First-principles data

| compound | symmetry | theory | r²SCAN bandgap including SOC [eV] |
|---|---|---|---|
| tetragonal In11Cu9Se20 | I-4 | r2SCAN with spin–orbit coupling | 0.16 |
| triclinic C11H8ClN3O | P-1 | r2SCAN with spin–orbit coupling | 2.64 |
| rhombohedral YNa2CsCl6 | R3 | r2SCAN with spin–orbit coupling | 5.65 |
| orthorhombic CdPbOF2 | Cmcm | r2SCAN with spin–orbit coupling | 2.31 |